Simulation summary

## IrGe2 in I41/acd, (001) surface
RPA, on RPBE's structures results
RPA adsorption energy of H: 0.06 eV

## Zr2Ge3 in Pmmn, (001) surface plane, sites: 1
RPA, on RPBE's structures results
RPA adsorption energy of H: -0.10 eV
OH adsorption energy E_ads calculated within the random-phase approximation (RPA): 0.05 eV
E_ads(H) − E_ads(OH) (RPA): -0.15 eV

## LuPtP in P-6m2, (10-11) surface plane, sites: 1
RPA, on RPBE's structures results
RPA adsorption energy of H: -0.66 eV

## PdSn2 in Cmce, (100) surface plane, sites: 1
RPA, on RPBE's structures results
RPA adsorption energy of H: 0.32 eV
CO adsorption energy E_ads calculated within the random-phase approximation (RPA): -0.63 eV
E_ads(H) − E_ads(CO) (RPA): 0.95 eV